Simulation summary

Calculations on Co1 Fe2 Pt3 (C2/m) with PET-OMat-S (machine-learned potential) (remark: without LO-TO splitting) yield a highest Γ-point phonon frequency of 230 cm⁻¹.
With r²SCAN, we obtain for Cd1 Se1 Te1 Zn1 (P3m1) (remark: without LO-TO splitting) a highest Γ-point phonon frequency of 224 cm⁻¹.
With PET-OMat-S (machine-learned potential), we obtain for Al1 O3 Sc1 (P21/m) (remark: without LO-TO splitting) a highest Γ-point phonon frequency of 821 cm⁻¹.
Calculations on vanadium diantimonide (VSb2) (I4/mcm) ((110) biaxial strain, ε = -1%) with HSE (remark: without LO-TO splitting) yield a highest Γ-point phonon frequency of 277 cm⁻¹.
With GGA-PBEsol, we obtain for NaIBr2 (P63/mmc) (remark: without LO-TO splitting) a highest Γ-point phonon frequency of 211 cm⁻¹.
With GGA-PBEsol, we obtain for Sc2In2S (R-3m) (remark: without LO-TO splitting) a highest Γ-point phonon frequency of 373 cm⁻¹.
Calculations on Al1 As4 Ga1 Mg1 Sn1 (I-4) (under 4 GPa pressure) with HISS (remark: without LO-TO splitting) yield a highest Γ-point phonon frequency of 370 cm⁻¹.
With r²SCAN, we obtain for BaSrCaAs2 (Cmc21) (remark: without LO-TO splitting) a highest Γ-point phonon frequency of 241 cm⁻¹.
With GGA-PBEsol, we obtain for Mg2 Pt3 Zr1 (P4/mmm) (remark: without LO-TO splitting) a highest Γ-point phonon frequency of 318 cm⁻¹.
Calculations on V1 Zn3 (Pm-3m) with PET-OMAD-S (machine-learned potential) (remark: without LO-TO splitting) yield a highest Γ-point phonon frequency of 276 cm⁻¹.
With r²SCAN, we obtain for Ga2 Ge1 Se1 (I-42d) (under 8 GPa pressure) (remark: without LO-TO splitting) a highest Γ-point phonon frequency of 331 cm⁻¹.
With PET-OMat-S (machine-learned potential), we obtain for Co1 Fe1 Pd4 Ta2 (Cmmm) (remark: without LO-TO splitting) a highest Γ-point phonon frequency of 237 cm⁻¹.
Calculations on Ir10CoNi (I4/mmm) with PET-OMat-S (machine-learned potential) (remark: without LO-TO splitting) yield a highest Γ-point phonon frequency of 242 cm⁻¹.
Calculations on Au3Ag2Sn (R32) with GGA-PBEsol (remark: without LO-TO splitting) yield a highest Γ-point phonon frequency of 152 cm⁻¹.
Calculations on Al3 In1 N3 P1 (Amm2) (cell parameters taken from GaAl3N3P) with r²SCAN (remark: without LO-TO splitting) yield a highest Γ-point phonon frequency of 645 cm⁻¹.
With r²SCAN, we obtain for ferruccite (sodium tetrafluoroborate) (under 1.5 GPa pressure) (remark: without LO-TO splitting) a highest Γ-point phonon frequency of 1115 cm⁻¹.
Calculations on Al4N3As (R-3m) with r²SCAN (remark: without LO-TO splitting) yield a highest Γ-point phonon frequency of 781 cm⁻¹.
With r²SCAN, we obtain for V3Mo5 (Im-3m) (remark: without LO-TO splitting) a highest Γ-point phonon frequency of 299 cm⁻¹.
Calculations on Hg2 Pb3 Se2 Te3 (R3m) with PET-OMAD-S (machine-learned potential) (remark: without LO-TO splitting) yield a highest Γ-point phonon frequency of 128 cm⁻¹.
Calculations on P4 Pd4 Zr3 (I-42m) with HSE (remark: without LO-TO splitting) yield a highest Γ-point phonon frequency of 376 cm⁻¹.
With PBE0+SOC, we obtain for Al2GeS (I-42d) (remark: without LO-TO splitting) a highest Γ-point phonon frequency of 404 cm⁻¹.
With r2SCAN+D3(BJ), we obtain for F8 Mg1 Nb1 O2 V1 (Cm) (remark: without LO-TO splitting) a highest Γ-point phonon frequency of 1123 cm⁻¹.
With GGA-PBEsol, we obtain for Nb7 Ta2 (C2/m) ((100) biaxial strain, ε = +2%) (remark: without LO-TO splitting) a highest Γ-point phonon frequency of 199 cm⁻¹.
With HSE, we obtain for Co2 Si2 V1 (I4/mmm) (remark: without LO-TO splitting) a highest Γ-point phonon frequency of 587 cm⁻¹.